{"compound": "orthorhombic Ti₂Pd₃", "space_group": "Cmcm", "method": "GGA-PBE", "density of states within about 0.2 eV of the Fermi level [states/eV per atom]": 0.814}
{"compound": "trigonal Al₃N₂As", "space_group": "P3m1", "method": "GGA-PBE", "density of states within about 0.2 eV of the Fermi level [states/eV per atom]": 0.190}
{"compound": "TaWN2", "space_group": "P-6m2", "system": "(11-20) surface, 7.3 Å film", "method": "r²SCAN", "density of states within about 0.2 eV of the Fermi level [states/eV per atom]": 0.441}
{"compound": "tetragonal RbNiFeAs₂", "space_group": "I4̄m2", "system": "(100)-oriented surface, t_film = 7.6 Å", "method": "GGA-PBE", "remark": "doubtful", "density of states within about 0.2 eV of the Fermi level [states/eV per atom]": 0.586}
{"compound": "tetragonal ordered Sn₀.₅Ge₁.₅Pb", "space_group": "I4̄m2", "method": "GGA-PBE", "density of states within about 0.2 eV of the Fermi level [states/eV per atom]": 0.160}
{"compound": "ζ-Fe2N-type tungsten semicarbide", "system": "(001)-oriented surface, t_film = 10.4 Å", "method": "GGA-PBEsol", "density of states within about 0.2 eV of the Fermi level [states/eV per atom]": 0.623}
{"compound": "monoclinic CoGe", "space_group": "C2/m", "method": "MS2", "density of states within about 0.2 eV of the Fermi level [states/eV per atom]": 0.461}
{"compound": "Fe2SeTe", "space_group": "P-6m2", "system": "(11-20) surface, 3.9 Å film", "method": "GGA-PBEsol", "density of states within about 0.2 eV of the Fermi level [states/eV per atom]": 1.436, "spin polarisation near the Fermi level [%]": -47.61, "largest spin moment on one atom [μB]": 1.369}